Simulation summary

formula; case; method; remark; log10 of the forward rate constant in s⁻¹ (200 °C); log10 of the forward rate constant in s⁻¹ (300 °C); log10 of the forward rate constant in s⁻¹ (400 °C)
reaction Ni(CO)4* → Ni(CO)3* + CO* on Ni-terminated δ-Ni2Si(100) (axes b < a < c) precovered with 2.9 N(CH3)2 per nm²; supercell area of 1.05 nm²; harmonic transition-state theory on r²SCAN+rVV10//rev-vdW-DF2; "the same calculation in rev-vdW-DF2 missed its lab check on clean surfaces' barriers; may include the slab's own magnetism; the layer rearranges into a higher form than its reference, and a lower one may exist; an adsorbed state may be short-lived; it may split as it lands; the saddle is mainly another motion than the bond's breaking; may be too fast, as any rise to the separated fragments isn't counted"; 12.4; 12.4; 12.5